First-principles data

Calculations on the reaction [C6H13S]* + Ru(EtCp)2 → EtCp* + [C6H13S]Ru(EtCp) (Ru(EtCp)2 = bis(ethylcyclopentadienyl)ruthenium) at a full inhibitor layer of hexanethiol (bound by HexSH → C6H13S* + ½ H2; 6.1 per nm²) on Cu(111) (clean surface) (1.48 nm² cell, gas at 10 Pa) with transition-state theory on rev-vdW-DF2//r²SCAN+rVV10 (remark: not checked against measurements; a structure isn't fully relaxed; an inhibitor lifts off the surface, over an unknown barrier; from a constrained structure, not a true saddle; its electronic state is in doubt; the final products' energy is unknown; with estimated vibrations) yield a log10 of the site-normalized net reaction rate in s⁻¹ at 150 °C, with competing channels neglected of -75.2, a log10 of the site-normalized net reaction rate in s⁻¹ at 250 °C, with competing channels neglected of -60.9 and a log10 of the site-normalized net reaction rate in s⁻¹ at 350 °C, with competing channels neglected of -51.2. Calculations on the reaction HfCpCl3 → Hf(C5H5)Cl2* + Cl* (HfCpCl3 = trichloro(cyclopentadienyl)hafnium) at a full inhibitor layer of acetylacetone (enol) (bound by Hacac → C5H7O2* + ½ H2; 2.7 per nm²) on W(110) (clean surface) (1.48 nm² cell, gas at 10 Pa) with transition-state theory on rev-vdW-DF2//r²SCAN+rVV10 (remark: not checked against measurements; from a constrained structure, not a true saddle; the product can fall back, so it assumes a further step that takes 1 s; with estimated vibrations) yield a log10 of the site-normalized net reaction rate in s⁻¹ at 150 °C, with competing channels neglected of -29.4, a log10 of the site-normalized net reaction rate in s⁻¹ at 250 °C, with competing channels neglected of -26.7 and a log10 of the site-normalized net reaction rate in s⁻¹ at 350 °C, with competing channels neglected of -24.7. With transition-state theory on ωB97M-V//r²SCAN+rVV10, we obtain for the reaction Ru(chd)(CO)3 → Ru(chd)(CO)2* + CO (Ru(chd)(CO)3 = tricarbonyl(1,3-cyclohexadiene)ruthenium) on amorphous SiO2 with 4.1 OH per nm² (1.45 nm² cell, gas at 10 Pa) (remark: r2SCAN+rVV10 missed its lab check on sticking probabilities; a lower path may exist; one patch of a glass that a learned potential made; the slab has a lower form; with estimated vibrations) a log10 of the site-normalized net reaction rate in s⁻¹ at 150 °C, with competing channels neglected of -8.1, a log10 of the site-normalized net reaction rate in s⁻¹ at 250 °C, with competing channels neglected of -6.6, a log10 of the site-normalized net reaction rate in s⁻¹ at 350 °C, with competing channels neglected of -5.6 and a log10 of the site-normalized net reaction rate in s⁻¹ at 450 °C, with competing channels neglected of -4.8. Calculations on the reaction [C4H10N]H* + Ru(EtCp)2 → [C4H10N]Ru(EtCp)* + EtCpH (Ru(EtCp)2 = bis(ethylcyclopentadienyl)ruthenium) at a full inhibitor layer of butylamine (bound by BuNH2 → C4H11N*; 1.7 per nm²), less one molecule per cell, on amorphous Si₃N₄ with 4.3 NH₂ and 4.3 NH per 100 Å² of surface (1.16 nm² cell, gas at 10 Pa) with transition-state theory on r²SCAN+rVV10 (remark: not checked against measurements; from a constrained structure, not a true saddle; its edge-sharing tetrahedra may be unusually reactive; one patch of a glass that a learned potential made; the final products' energy is unknown; the slab has a lower form; with estimated vibrations) yield a log10 of the site-normalized net reaction rate in s⁻¹ at 150 °C, with competing channels neglected of -46.6, a log10 of the site-normalized net reaction rate in s⁻¹ at 250 °C, with competing channels neglected of -38.0 and a log10 of the site-normalized net reaction rate in s⁻¹ at 350 °C, with competing channels neglected of -32.1. Calculations on the reaction O-H* + HfCp(NMe2)3 → O-Hf(C5H5)(NMe2)2* + HNMe2 (HfCp(NMe2)3 = (cyclopentadienyl)tris(dimethylamido)hafnium) at a full inhibitor layer of 2,2,6,6-tetramethyl-3,5-heptanedione (enol) (bound by Hthd + OH* → C11H19O2* + H2O; 1.7 per nm²) on a-HfO₂ with a surface OH coverage of 6.7 per nm² (1.19 nm² cell, gas at 10 Pa) with transition-state theory on r²SCAN+rVV10 (remark: not checked against measurements; from a constrained structure, not a true saddle; one patch of a glass that a learned potential made; the final products' energy is unknown; with estimated vibrations) yield a log10 of the site-normalized net reaction rate in s⁻¹ at 150 °C, with competing channels neglected of -50.7, a log10 of the site-normalized net reaction rate in s⁻¹ at 250 °C, with competing channels neglected of -42.4 and a log10 of the site-normalized net reaction rate in s⁻¹ at 350 °C, with competing channels neglected of -36.8. Calculations on the reaction RuO4 → RuO3* + O* at a full inhibitor layer of bis(dimethylamino)dimethylsilane (bound by SiMe2(NMe2)2 → SiC6H17N2* + ½ H2; 1.9 per nm²), less one molecule per cell, on Ru(0001) (clean surface) (1.57 nm² cell, gas at 10 Pa) with transition-state theory on optB88-vdW//r²SCAN+rVV10 (remark: not checked against measurements; an unconfirmed saddle; its electronic state is in doubt; with estimated vibrations) yield a log10 of the site-normalized net reaction rate in s⁻¹ at 150 °C, with competing channels neglected of 4.3, a log10 of the site-normalized net reaction rate in s⁻¹ at 250 °C, with competing channels neglected of 4.3 and a log10 of the site-normalized net reaction rate in s⁻¹ at 350 °C, with competing channels neglected of 4.2. Calculations on the reaction CF3COOH → C2OF3* + O* + H* (in which further bonds part too) on Mo(110) (clean surface) (1.12 nm² cell, gas at 10 Pa) with transition-state theory on r²SCAN+rVV10 (remark: this method missed its lab check on sticking probabilities; other bonds change too) yield a log10 of the site-normalized net reaction rate in s⁻¹ at 150 °C, with competing channels neglected of 4.4, a log10 of the site-normalized net reaction rate in s⁻¹ at 250 °C, with competing channels neglected of 4.3, a log10 of the site-normalized net reaction rate in s⁻¹ at 350 °C, with competing channels neglected of 4.3 and a log10 of the site-normalized net reaction rate in s⁻¹ at 450 °C, with competing channels neglected of 4.3. Calculations on the reaction CoCp(CO)2 → C7H4CoO2* + H* (by C-H scission; CoCp(CO)2 = dicarbonyl(cyclopentadienyl)cobalt) on Cu₂O(100) with 5.6 bridging OH/nm² (model of native copper oxide) (1.43 nm² cell, gas at 10 Pa) with transition-state theory on optB88-vdW//r²SCAN+rVV10 (remark: r2SCAN+rVV10 missed its lab check on sticking probabilities; a by-product's leaving isn't counted; the product can fall back, so it assumes a further step that takes 1 s; with estimated vibrations) yield a log10 of the site-normalized net reaction rate in s⁻¹ at 150 °C, with competing channels neglected of -6.7, a log10 of the site-normalized net reaction rate in s⁻¹ at 250 °C, with competing channels neglected of -5.8, a log10 of the site-normalized net reaction rate in s⁻¹ at 350 °C, with competing channels neglected of -6.8 and a log10 of the site-normalized net reaction rate in s⁻¹ at 450 °C, with competing channels neglected of -7.7. With transition-state theory on rev-vdW-DF2//r²SCAN+rVV10, we obtain for the reaction [CH3O]* + Ru(dmbd)(CO)3 → [CH3O]Ru(dmbd)(CO)2* + CO (Ru(dmbd)(CO)3 = tricarbonyl(2,3-dimethylbutadiene)ruthenium) at a full inhibitor layer of trimethoxy(propyl)silane (bound by Si(nPr)(OMe)3 → SiC5H13O2* + CH3O*; 1.7 per nm²) on clean TiN(100) (1.78 nm² cell, gas at 10 Pa) (remark: not checked against measurements; its electronic state is in doubt; with estimated vibrations) a log10 of the site-normalized net reaction rate in s⁻¹ at 150 °C, with competing channels neglected of -28.3, a log10 of the site-normalized net reaction rate in s⁻¹ at 250 °C, with competing channels neglected of -23.4 and a log10 of the site-normalized net reaction rate in s⁻¹ at 350 °C, with competing channels neglected of -20.1. Calculations on the reaction Ge-H* + PH3 → Ge-PH2* + H2 on Ge(100)-(2×1):H with one H per dimer atom (1.28 nm² cell, gas at 10 Pa) with transition-state theory on rev-vdW-DF2//r²SCAN+rVV10 (remark: this method missed its lab check on sticking probabilities; with estimated vibrations) yield a log10 of the site-normalized net reaction rate in s⁻¹ at 150 °C, with competing channels neglected of -18.5, a log10 of the site-normalized net reaction rate in s⁻¹ at 250 °C, with competing channels neglected of -14.6, a log10 of the site-normalized net reaction rate in s⁻¹ at 350 °C, with competing channels neglected of -12.0 and a log10 of the site-normalized net reaction rate in s⁻¹ at 450 °C, with competing channels neglected of -10.1. With transition-state theory on HSE06-D3(BJ)//r²SCAN+rVV10, we obtain for the reaction O-[C4H12NSi]* + WF6 → O-WF5* + [C4H12NSi]F at a full inhibitor layer of bis(dimethylamino)dimethylsilane (bound by SiMe2(NMe2)2 + H* → SiC4H12N* + C2H7N; 1.8 per nm²), less one molecule per cell, on amorphous Al2O3 with 7.2 OH per nm² (1.11 nm² cell, gas at 10 Pa) (remark: not checked against measurements; an unconfirmed saddle; one patch of a glass that a learned potential made; other bonds change too; the slab has a lower form; with estimated vibrations) a log10 of the site-normalized net reaction rate in s⁻¹ at 250 °C, with competing channels neglected of -0.5, a log10 of the site-normalized net reaction rate in s⁻¹ at 400 °C, with competing channels neglected of -0.7 and a log10 of the site-normalized net reaction rate in s⁻¹ at 550 °C, with competing channels neglected of -0.8. Calculations on the reaction aniline → NHPh* + H* (by N-H scission, opening one of the surface's Si-Si bonds) on Si(100)-(2×1):H with one H per dimer atom (1.18 nm² cell, gas at 10 Pa) with transition-state theory on r²SCAN+rVV10 (remark: this method missed its lab check on sticking probabilities; the product can fall back, so it assumes a further step that takes 1 s; the saddle covers only part of the step) yield a log10 of the site-normalized net reaction rate in s⁻¹ at 150 °C, with competing channels neglected of -10.2, a log10 of the site-normalized net reaction rate in s⁻¹ at 250 °C, with competing channels neglected of -8.5, a log10 of the site-normalized net reaction rate in s⁻¹ at 350 °C, with competing channels neglected of -8.4 and a log10 of the site-normalized net reaction rate in s⁻¹ at 450 °C, with competing channels neglected of -9.0. With transition-state theory on r²SCAN+rVV10, we obtain for the reaction O-H* + Ru(tmm)(CO)3 → O-Ru(CO)3(tmm·H)* (Ru(tmm)(CO)3 = tricarbonyl(trimethylenemethane)ruthenium) at a full inhibitor layer of trimethoxy(propyl)silane (bound by Si(nPr)(OMe)3 + H* → SiC5H13O2* + CH4O; 2.0 per nm²) on amorphous TiO2 with 4.1 OH per nm² (1.46 nm² cell, gas at 10 Pa) (remark: not checked against measurements; one patch of a glass that a learned potential made; the product can fall back, so it assumes a further step that takes 1 s; with estimated vibrations) a log10 of the site-normalized net reaction rate in s⁻¹ at 150 °C, with competing channels neglected of -19.0, a log10 of the site-normalized net reaction rate in s⁻¹ at 250 °C, with competing channels neglected of -15.6 and a log10 of the site-normalized net reaction rate in s⁻¹ at 350 °C, with competing channels neglected of -14.7. Calculations on the reaction N-H* + GeCl4 → N-GeCl3* + HCl on a-Si₂N₂O (NH₂: 1.7 nm⁻², OH: 3.4 nm⁻², NH: 3.4 nm⁻²) (1.18 nm² cell, gas at 10 Pa) with transition-state theory on r²SCAN+rVV10 (remark: this method missed its lab check on sticking probabilities; includes a surface proton's move; its edge-sharing tetrahedra may be unusually reactive; one patch of a glass that a learned potential made; the slab has a lower form) yield a log10 of the site-normalized net reaction rate in s⁻¹ at 150 °C, with competing channels neglected of -1.2, a log10 of the site-normalized net reaction rate in s⁻¹ at 250 °C, with competing channels neglected of -1.2, a log10 of the site-normalized net reaction rate in s⁻¹ at 350 °C, with competing channels neglected of -1.1 and a log10 of the site-normalized net reaction rate in s⁻¹ at 450 °C, with competing channels neglected of -1.1.